optB86b-vdW gives tetragonal Au2 Ga1 La1 Ti1 [I4̄m2] a N(E) within ~0.2 eV of EF of 0.813 states/eV per atom.
r2SCAN meta-GGA predicts that FeCo4Pd [P3m1] (on the lattice of FeCo4Ni) has a N(E) within ~0.2 eV of EF of 0.786 states/eV per atom, a near-EF spin polarization of -65.78 % and a largest local magnetic moment (spin contribution) of 2.772 Bohr magnetons.
SCAN gives XA-type Fe₂CoSi (+0.75% biaxial strain in the (001) plane) a N(E) within ~0.2 eV of EF of 0.333 states/eV per atom, an average electron speed at the Fermi level of 4.699 10⁵ m/s, a near-EF spin polarization of 66.20 % and a largest local magnetic moment (spin contribution) of 2.782 Bohr magnetons.
DFT (PBEsol) gives rhombohedral Al1 Rh3 Sr2 [R3̄m] a N(E) within ~0.2 eV of EF of 0.466 states/eV per atom, a Hill shear modulus of 42.00 GPa, a VRH Young's modulus of 111.0 GPa, a C11 of 172.9 GPa, a C12 of 71.73 GPa and a C13 of 67.11 GPa.
r2SCAN meta-GGA gives hexagonal Au1 Cu4 Zr1 [P6/mmm] a N(E) within ~0.2 eV of EF of 0.475 states/eV per atom.
optB86b-vdW gives tetragonal Nb1 S1 [I4₁md] a N(E) within ~0.2 eV of EF of 0.586 states/eV per atom and an average electron speed at the Fermi level of 4.467 10⁵ m/s.
r2SCAN+D3(BJ)+SOC gives cubic Ag5 Sr1 [F4̄3m] (at 1.5 GPa) a N(E) within ~0.2 eV of EF of 0.486 states/eV per atom.
DFT-LDA predicts that tetragonal Cu2 Rh1 Zn4 [I4/mmm] (on the lattice of RhPt2Zn4) has a N(E) within ~0.2 eV of EF of 0.314 states/eV per atom.
TM gives tetragonal Al1 Hf1 In1 Zr1 [P4mm] (on the lattice of HfTiInAl) a N(E) within ~0.2 eV of EF of 0.679 states/eV per atom and an average electron speed at the Fermi level of 4.105 10⁵ m/s.
HISS predicts that trigonal Ag2 La1 Mg1 Zn2 [P3̄m1] has a N(E) within ~0.2 eV of EF of 0.559 states/eV per atom.
DFT (PBEsol) gives tetragonal Ga1 Hf2 Pb3 [P4̄m2] (at 3 GPa) a N(E) within ~0.2 eV of EF of 0.618 states/eV per atom.
rVV10 gives NbF2Cl2 [P2/c] (at 4.5 GPa) a N(E) within ~0.2 eV of EF of 1.036 states/eV per atom.